Computed values

* amorphous InGaZnO4 (cooled at 3 K/ps), Ga atom (bonded to 4 O; 2.73 Å from the defect) at an O vacancy (charge +2; the missing O was bonded to 1 In and 2 Ga; nearest metals Ga at 2.4 Å, Zn at 2.7 Å, Ga at 2.7 Å, In at 2.8 Å and Zn at 2.8 Å): r2SCAN (remark: not checked against measurements; a learned potential made the glass; without the cell's charged background, about 0.2 eV higher per unit of positive charge; with the core hole its sign may differ) Ga 1s binding energy shift without final-state effects, relative to the Ga average in the defect-free film -0.14 eV, Ga 1s binding energy shift without final-state effects, relative to the same atom in the absence of the defect 0.07 eV
* interstitial B at the (111) twin boundary in MnP-type NiSi, one solute atom per 1.14 nm²: PBEsol (remark: not checked against measurements; the cut leaves faces that lie above the crystal's plain ones) Δ(2γ_int) per solute atom in the Rice-Wang model, solute at its most stable site on either fracture surface (negative = embrittling) -0.35 eV
* cyclo[C(CH2CH3)CH2CH2CH2CH] adsorbed on Rh(211): detailed balance with unit sticking on optB88-vdW//rev-vdW-DF2 (remark: the same calculation in rev-vdW-DF2 missed its lab check on binding energies) log10(k$_{des}$/s⁻¹) at 200 °C -3.9, log10(k$_{des}$/s⁻¹) at 300 °C -0.1, log10(k$_{des}$/s⁻¹) at 400 °C 2.5
* α-Al$_2$O$_3$ (R-3c), K interstitial, with the pure elements as reservoirs: HSE06 (remark: a lower state may be missing; not checked against measurements) formation energy (E$_F$ = E$_g$/2) 9.72 eV, thermodynamically stable charge state at E$_F$ = E$_{VBM}$ + E$_g$/2 1 e, defect formation energy at the valence band maximum (q = +1) 5.66 eV, defect formation energy at the valence band maximum (q = 0) 13.01 eV
* reaction Ni(Me-amd)* → Ni* + Me-amd* on Ni-terminated δ-Ni2Si(100) (axes b < a < c), Me-amd: N,N'-dimethylacetamidinate: rev-vdW-DF2 (remark: this method puts whole depositions too far uphill) energy of reaction with all species adsorbed separately 0.11 eV
* Ni2CuSn (Fm-3m), r2SCAN structure: PBEsol (remark: the lattice has imaginary phonons at 295 K in one or more functionals) ⟨v$_F$⟩ 6.54 ×10⁵ m/s
* a-HfO$_2$ with a surface OH coverage of 6.7 per nm², reaction Hf(NMe2)4 → HfC8H24N4(H)* (in which the surface's O-H bond parts, with what it took from the surface in brackets; Hf(NMe2)4 = tetrakis(dimethylamido)hafnium) at a full inhibitor layer of bis(dimethylamino)dimethylsilane (bound by SiMe2(NMe2)2 + H* → SiC4H12N* + C2H7N; 1.7 per nm²), less one molecule per cell,, 1.19 nm² cell, gas at 10 Pa: transition-state theory on ωB97M-V//r2SCAN+rVV10 (remark: not checked against measurements; one patch of a glass that a learned potential made; other bonds change too; the product can fall back, so it assumes a further step that takes 1 s; with estimated vibrations) log10(net TOF / s⁻¹) at 150 °C, without competing reactions 4.1, log10(net TOF / s⁻¹) at 250 °C, without competing reactions 4.1, log10(net TOF / s⁻¹) at 350 °C, without competing reactions 4.0
* Al1 Au1 (P2$_1$/m), exchange of a host Au atom with a neighboring Au vacancy, 3.1 Å jump with fractional vector -0.12, 0, -0.48, from the 2e Au site whose nearest neighbor is Al at 2.61 Å to the 2e Au site whose nearest neighbor is Al at 2.59 Å, cell with β = 92°: RPBE + a wind-force scattering model (remark: the same calculation in r2SCAN missed its lab check) electron-wind parameter K = ρZ_wind for I ∥ jump vector, counted negative when the wind drives the atom along the electron flow -58 μΩ·cm
* Mg replacing Ga, plus added H, near the interface of an amorphous HfO$_2$ layer on amorphous InGa$_3$Zn$_2$O$_8$, 2.9 Å into the amorphous InGa3Zn2O8 from interface 1: r2SCAN (remark: one site in one model; not checked against measurements) passivation reaction energy at the midgap Fermi level of amorphous InGa$_3$Zn$_2$O$_8$, chemical potential set by H$_2$ molecules (negative if exothermic) -2.21 eV
* the aqueous cleavage of the Si-N bond of Si(OH)2-NH in the ring Si(OH)2NH(SiH2NH)2 (a cluster model of silicon nitride) by HF2⁻, 3 further explicit waters, etchant at 1 mol/L, associative path: r2SCAN-D4/SMD//B3LYP-D4 (remark: this method missed its lab check; ωB97M-V's Si-N barriers are far below those from measured etch rates) free energy of activation ΔG$_{act}$ (25 °C, max. rise from reactants or any prior minimum) 51.3 kJ/mol, lg(k/s⁻¹) per bond from Eyring theory at 25 °C and c(etchant) = 1 mol/L 3.8
* charge-compensated Sb-doped tetragonal ZrO$_2$ (P42/nmc) with Sb on 6.25% of cation sites and vacancies on 1.56% of O sites, stress-free, one quasi-random Zr30Sb2O63 cell: PBEsol (remark: not checked against measurements) smallest of the three pseudocubic lattice parameters 5.087 Å, intermediate-length cell edge in the pseudocubic setting 5.097 Å, max(a$_{pc}$, b$_{pc}$, c$_{pc}$) 5.204 Å
* O3 Pb1 Sn1 (R3c): r2SCAN+rVV10 with PBEsol's Born charges and ε∞ (remark: not checked against measurements; the cell is polar, so this may be a frozen ferroelectric's response) low-frequency dielectric constant (at 0 K) 65.9